Simulation summary

## LiPd2Sb (Fm-3m), (110) surface, 4.5 Å film
r²SCAN results
work function: 3.93 eV

## ordered SnSi₁.₅Ge₁.₅C (#160), (112̄0) facet, 7.4 Å thick layer
r²SCAN results
work function: 4.52 eV

## aluminium, (311)-oriented film, approximately 11 Å thick
optB86b-vdW results
work function: 4.40 eV

## GeSi₃C₃Sn (#156), (112̄0) facet, 5.0 Å thick layer
r²SCAN results
work function: 4.69 eV

## tungsten monophosphide, (100)-oriented film, approximately 8 Å thick
rSCAN results
work function: 5.07 eV

## Nb₂LiO₅ (#59), (010) facet, 18.2 Å thick layer
GGA-PBE results
work function: 3.32 eV

## orthorhombic palladium monosilicide, (010) facet, 3.4 Å thick layer
GGA-PBEsol results
work function: 4.68 eV

## ZrNiAl (P-62m), (10-10) surface, 6.0 Å film
LDA results
work function: 3.41 eV

## WAsBr (#186), nanosheet, layer count 2
rev-vdW-DF2 results
remark: doubtful
work function: 6.03 eV

## molybdenum monocarbide, (112̄0)-oriented film, ~7 Å thick, outermost C replaced by P
GGA-PBEsol results
work function: 4.57 eV

## Al₄CuPt (#97), (100) facet, 6.0 Å thick layer
LDA results
work function: 4.55 eV

## Cu3Pt (Pm-3m), (111) surface, 4.3 Å film
LDA results
work function: 5.51 eV

## Ti₅C₂N₃ (#12), (100) facet, 13.1 Å thick layer
GGA-PBEsol results
work function: 3.84 eV

## ReMoSe₄, nanosheet
LDA results
work function: 4.55 eV

## Cr2SbTe (P-6m2), (11-20) surface, 4.0 Å film
HSE results
remark: doubtful: this k-mesh is coarse for a metal
work function: 4.86 eV

## BiAlW (#107), (100) facet, 8.8 Å thick layer
GGA-PBE results
work function: 3.90 eV

## Sb4Se3Te3 (P-1), (110) surface, 10.5 Å film
GGA-PBE results
remark: doubtful: the cells may differ in a second way, such as a distortion that only some of them made, so their differences needn't come from the stated change
work function: 5.20 eV

## C, B substituting for C in a sheet, 12.5% B
HSE results
work function: 5.58 eV

## Ag₃Ni, (111)-oriented film, ~9 Å thick, outermost Ag replaced by Cu
GGA-PBEsol results
work function: 4.71 eV

## CoIrGeSi (#4), (100) facet, 9.4 Å thick layer
r²SCAN results
work function: 4.64 eV

## NbMoS4 (C2/m), sheet, 2 layers
PBE+D3(BJ) results
work function: 6.03 eV

## ordered FeS₀.₅Se₀.₅ (#99), nanosheet, layer count 4
LDA results
remark: doubtful
work function: 5.05 eV

## SnGeSb₂Se₂Te₃ (#8), (010) facet, 8.9 Å thick layer
GGA-PBEsol results
remark: doubtful
work function: 4.68 eV

## ScMg₃ (#221), (111) facet, 7.8 Å thick layer
r²SCAN results
work function: 3.74 eV